In2ScP3S12 (C2), non-spin-polarized by r²SCAN+rVV10 => density 2.92 g/cm³, cohesive energy 3.81 eV/atom
trichloroamine (P6_3) by optB86b-vdW => formation energy 0.29 eV/atom
Si2O(PO4)2 (C2/m) by DFT-r2SCAN => volume 14.1 Å³/atom
CdMgBaAs2 (P3m1) by DFT-r2SCAN => formation energy -0.99 eV/atom
Al7Sc (Fm-3m) by DFT-PBEsol => density 2.90 g/cm³, states at Fermi level 0.52 per eV per atom
Li2ZrF6 (C2/c) by DFT-HSE06 => calculated least direct gap 8.58 eV
Zr2Si2AsTe (P4/nmm) by r²SCAN+rVV10 => density 6.04 g/cm³, energy above competing phases 23 meV/atom, cohesive energy 5.41 eV/atom, states at Fermi level 0.23 per eV per atom
BiMnLi (P4/nmm) by r²SCAN+rVV10 => net magnetic moment 0.00 μB/atom
Pt3Sb (I4/mmm) by DFT-r2SCAN => volume 16.8 Å³/atom
Mo4P3Se (P-6m2) by DFT-r2SCAN => formation energy -0.53 eV/atom
SnTi2 (I4/mmm) by DFT-r2SCAN => net magnetic moment 0.00 μB/atom
PdIn (Pm-3m) by isotropic Eliashberg theory in PBEsol => superconducting temperature by isotropic Eliashberg theory 0.8 K; vs experiment: superconducting temperature 0.7 K (B2)
ThBiPo (I4/mmm) by phonons alone in PBEsol, at 300 K => mean free path of electrons at 300 K 8.1 nm
NiLi2N (P6/mmm) by DFT-r2SCAN => volume 10.7 Å³/atom
AlNaTe2 (I4/mcm) by r²SCANh => volume 29.3 Å³/atom
Ni3Li2Si4 (P-3m1) by r²SCAN, for the best-conducting or the mean polarisation (remark: above a zero of ε1 at 2.55 eV that is too damped to count) => energy of the lowest plasmon for the best-conducting or the mean polarisation 18.04 eV
ThBaTe2 (P6_3/mmc) by DFT-r2SCAN => width of the hyperbolic range of photon energy 0.00 eV, chroma C* 19, lightness L* 54, redness a* 1, yellowness b* 19, least plasma energy over polarisations 2.10 eV
TaHgS2 (Pmc2_1) by r²SCAN+rVV10 => width of the clear window above the lowest plasmon 0.00 eV, width of the hyperbolic range of photon energy 0.68 eV, chroma C* 9, lightness L* 56, redness a* 4, yellowness b* -8
VHgO3 (P-1) by r²SCAN+rVV10 => net magnetic moment 0.00 μB/atom
BaTb2MgO5 (Pnma) by r²SCAN, at 300 K with vibrations => volume at 300 K with vibrations by r2SCAN 14.13 Å³ per atom
sofiite (Zn2SeO3Cl2) by DFT-r2SCAN => electronic permittivity 3.16
indium thiobromide (Pmmn) by DFT-HSE06 => calculated band gap 2.72 eV
Mg2CaSb2 (P-3m1) by DD-r²SCANH with spin-orbit coupling => calculated band gap 1.44 eV
BaSrSn (P4/nmm) by DFT-HSE06 => calculated band gap 0.41 eV